First-principles data

r2SCAN+rVV10 predicts that a single Mn adatom on diamond(111) with one H on each top C atom has a d_TS(ad–H), shortest, lowest-barrier hop of 2.89 Å, a perpendicular height at the transition state for the most favourable hop, referenced to the clean surface's highest atom of 2.72 Å, a Bader charge at the transition state of the lowest-barrier hop of 0.04 e and an absolute value of the Hirshfeld-projected spin moment on the adatom, easiest-hop TS of 5.02 Bohr magnetons.
r2SCAN+rVV10 gives a single Ge adatom on Ru(0001), with a full layer of H in fcc hollows a d_TS(ad–H), shortest, lowest-barrier hop of 2.09 Å, a perpendicular height at the transition state for the most favourable hop, referenced to the clean surface's highest atom of 1.05 Å, a Bader charge at the transition state of the lowest-barrier hop of 0.40 e and an absolute value of the Hirshfeld-projected spin moment on the adatom, easiest-hop TS of 0.00 Bohr magnetons.